First-principles data

Compound & Symmetry & Method & Remark & Formation energy [eV per atom] \\
\hline
tetragonal TaVGe & P4/nmm & PET-OMat-S (machine-learned potential) & - & -0.38 \\
tetragonal RhAl8 & I4/mmm & MACE-MPA-0 (machine-learned potential) & - & -0.21 \\
orthorhombic FeNi6 & Immm & SevenNet-0 (machine-learned potential) & - & -0.02 \\
orthorhombic Cs2Ag4BrCl5 & Amm2 & DFT (PBEsol) & - & -0.97 \\
tetragonal Hf5Zn3 & P4/mmm & MACE-MPA-0 (machine-learned potential) & - & -0.18 \\
rhombohedral Na2ScO6I & R-3 & DFT (r2SCAN) & - & -1.84 \\
hexagonal Zr4InSiC2 & P-6m2 & r2SCAN+D3(BJ) & - & -0.88 \\
CrMn5 & Amm2 & DFT (r2SCAN) & doubtful: it includes the strain energy of another functional's geometry & 0.58 \\
tetragonal calcium titanium sulfide & I4/mcm & DFT (r2SCAN) & - & -1.76 \\
tetragonal K2TiBrCl5 & I4mm & DFT (r2SCAN) & - & -2.02 \\
orthorhombic RbICl & Cmcm & hybrid DFT (HSE06) & - & -1.32 \\
triclinic BiTeSeCl4 & P-1 & r2SCAN+D3(BJ) & - & -0.81 \\